With r2SCAN, we obtain for SrYCuS$_3$ (space group Pnma, orthorhombic) a mean Bader atomic volume of strontium of 18.7 Å³, a mean Bader atomic volume of yttrium of 14.1 Å³, a mean Bader atomic volume of copper of 13.3 Å³ and a mean Bader atomic volume of sulfur of 28.3 Å³.
Calculations on Pd6Au5Sn (space group Immm) with r2SCAN yield a mean Bader atomic volume of palladium of 15.5 Å³, a mean Bader atomic volume of gold of 17.8 Å³ and a mean Bader atomic volume of tin of 15.0 Å³.
With r2SCAN, we obtain for Sr$_3$Y$_2$UN$_6$ (space group C2/m, monoclinic) a mean Bader atomic volume of strontium of 17.2 Å³, a mean Bader atomic volume of yttrium of 13.5 Å³, a mean Bader atomic volume of uranium of 15.4 Å³ and a mean Bader atomic volume of nitrogen of 16.7 Å³.
With r2SCAN+U, we obtain for K$_4$ZnPu$_3$O$_{12}$ (space group Im-3m, cubic) a mean Bader atomic volume of potassium of 17.6 Å³, a mean Bader atomic volume of zinc of 10.3 Å³, a mean Bader atomic volume of plutonium of 13.5 Å³ and a mean Bader atomic volume of oxygen of 14.3 Å³.
Calculations on LaRuZn11 (space group C2/m) with r2SCAN yield a mean Bader atomic volume of lanthanum of 21.7 Å³, a mean Bader atomic volume of ruthenium of 18.5 Å³ and a mean Bader atomic volume of zinc of 15.0 Å³.
With r2SCAN, we obtain for ordered MgIn$_{2.5}$Ga$_{0.5}$ (space group Cmcm, orthorhombic) a mean Bader atomic volume of magnesium of 8.2 Å³, a mean Bader atomic volume of indium of 28.8 Å³ and a mean Bader atomic volume of gallium of 29.4 Å³.
With r2SCAN, we obtain for Sc$_{10}$PdAg$_3$ (space group P6$_3$/mmc, hexagonal) a mean Bader atomic volume of scandium of 15.9 Å³, a mean Bader atomic volume of palladium of 35.0 Å³ and a mean Bader atomic volume of silver of 33.5 Å³.
Calculations on LaPdCuGa (space group R3m, rhombohedral) with r2SCAN yield a mean Bader atomic volume of lanthanum of 23.3 Å³, a mean Bader atomic volume of palladium of 22.4 Å³, a mean Bader atomic volume of copper of 16.9 Å³ and a mean Bader atomic volume of gallium of 18.4 Å³.